First-principles data

When Cu2Co3Ni3 (space group P-4m2, no. 115) is calculated with SevenNet-l3i5 (machine-learned potential), the shear modulus (Hill average) is 80.75 GPa, the Young's modulus (Hill average) is 214.0 GPa, the elastic constant C11 is 266.6 GPa, the elastic constant C12 is 185.5 GPa, the elastic constant C13 is 170.3 GPa and the elastic constant C33 is 253.4 GPa.
When In2GaAl3P6 (space group Cm) is calculated with PET-MAD-S 1.6 (machine-learned potential), the shear modulus (Hill average) is 41.49 GPa and the Young's modulus (Hill average) is 105.2 GPa.